Computed values

- Mo6Ta2Ti (space group No. 162): r²SCAN calculated electronic band gap 0.00 eV
- ordered Mg0.75Hg0.25S (space group No. 215), +2% (110) biaxial strain: GGA-PBEsol calculated electronic band gap 1.72 eV
- AgCo2La (space group No. 123): WC calculated electronic band gap 0.00 eV
- BGaInP3 (space group No. 156), -0.5% (0001) biaxial strain: r²SCAN calculated electronic band gap 0.47 eV
- MgPd2Zn3 (space group P6/mmm): LDA calculated electronic band gap 0.00 eV
- AuFRaS (space group No. 129): GGA-PBEsol calculated electronic band gap 0.31 eV
- BaSnPbO3 (space group Cc): HSE calculated electronic band gap 2.21 eV
- CuLaP (space group No. 194): TM calculated electronic band gap 0.00 eV